Q: What does r2SCAN+rVV10 with HSE06 band edges give for Si on the Al site in AlAuSe2 (Ibam) (Δμ at the growth limit of lowest defect ΔHf)?
A: The charge-state +1 formation energy (EF at the VB maximum) is 0.58 eV, the charge-state 0 formation energy (EF at the VB maximum) is 1.78 eV and the charge-state -1 formation energy (EF at the VB maximum) is 3.05 eV.